* CoPt₃Si₄ (Pm, no. 6): PBE formation energy from the elements -0.7 eV/atom
* NbCrO₄ (I4̄m2, no. 119): PBE formation energy from the elements -2.4 eV/atom
* ordered Sn₀.₅Ge₀.₅Te (Cm, no. 8): r2SCAN (remark: doubtful: it includes the strain energy of another functional's geometry) formation energy from the elements -0.1 eV/atom
* Mg₂SbS₂ (P6₃/mmc, no. 194): PBE+D3(BJ) formation energy from the elements -0.6 eV/atom
* SnHfGeSiS₈ (P2, no. 3): MACE-MPA-0 (machine-learned potential) formation energy from the elements -0.5 eV/atom
* NiPtFe₂B₂ (Fmm2, no. 42): PET-OMat-S (machine-learned potential) formation energy from the elements -0.2 eV/atom
* Li₆O₂ClBr (P4/mmm, no. 123): MACE-MPA-0 (machine-learned potential) formation energy from the elements -1.8 eV/atom
* SnHf₃O₈ (P4̄m2, no. 115): PBE formation energy from the elements -3.0 eV/atom
* Bi₂Sb₂SeTe₅ (Cm, no. 8): LDA formation energy from the elements -0.1 eV/atom
* In₃Sc₃YN₇ (I4mm, no. 107): PBEsol (remark: doubtful: it includes the strain energy of another functional's geometry) formation energy from the elements -1.3 eV/atom
* ordered FeS₀.₂₅Te₀.₇₅ (Pmm2, no. 25): PET-OMat-S (machine-learned potential) (remark: doubtful: it includes the strain energy of another functional's geometry) formation energy from the elements -0.1 eV/atom
* ScBPAs (R3m, no. 160): PBEsol formation energy from the elements -0.2 eV/atom
* BVC₂ (R3m, no. 160): MACE-MPA-0 (machine-learned potential) formation energy from the elements 0.3 eV/atom
* In₂AgLiS₄ (I4̄, no. 82): LDA formation energy from the elements -0.8 eV/atom
* ordered Cs₀.₅Na₀.₅F (P4/mmm, no. 123): r2SCAN+D3(BJ) formation energy from the elements -2.7 eV/atom
* Ti₅HfC₃N₃ (Pm, no. 6): PW91 (remark: doubtful: it includes the strain energy of another functional's geometry) formation energy from the elements -1.4 eV/atom
* TiPtS4 (P2/m): LDA formation energy from the elements -1.0 eV/atom
* Zr₃GeO₈ (Cmmm, no. 65): PBE (remark: doubtful: it includes the strain energy of another functional's geometry) formation energy from the elements -2.8 eV/atom
* SnIn₃Cu₄ (Pmm2, no. 25): PBEsol (remark: doubtful: it includes the strain energy of another functional's geometry) formation energy from the elements 0.0 eV/atom
* Sc2In2As3N (I4/mmm): MACE-MPA-0 (machine-learned potential) formation energy from the elements -0.5 eV/atom
* CO2 (P6222): MACE-MPA-0 (machine-learned potential) formation energy from the elements -0.7 eV/atom
* GaAl5As6 (Pmm2): PBEsol formation energy from the elements -0.4 eV/atom
* SnZrPb₂O₆ (Fm3̄m, no. 225): SevenNet-0 (machine-learned potential) formation energy from the elements -1.9 eV/atom
* Ti4MgZnS8 (F-43m): PBEsol formation energy from the elements -1.3 eV/atom
* Sn₃PbBa₂O₉ (P4/mmm, no. 123): PBEsol formation energy from the elements -2.0 eV/atom
* BiSbSe₃ (Immm, no. 71): PBEsol formation energy from the elements -0.1 eV/atom
* ordered Sn₀.₅Si₀.₅O₂ (I4̄, no. 82): SevenNet-0 (machine-learned potential) formation energy from the elements -2.1 eV/atom
* Sc2AlN3 (I-4m2): LDA formation energy from the elements -1.8 eV/atom
* NiPd₂IrSi₂ (P3m1, no. 156): PBEsol formation energy from the elements -0.5 eV/atom
* TaSiC₂ (R3m, no. 160): WC (remark: doubtful: it includes the strain energy of another functional's geometry) formation energy from the elements 0.1 eV/atom
* GaScO₃ (Cm, no. 8): PBEsol formation energy from the elements -2.7 eV/atom
* In₂Mn₃Re₃C₂ (Pmmm, no. 47): PBEsol (remark: not the ground state) formation energy from the elements 0.2 eV/atom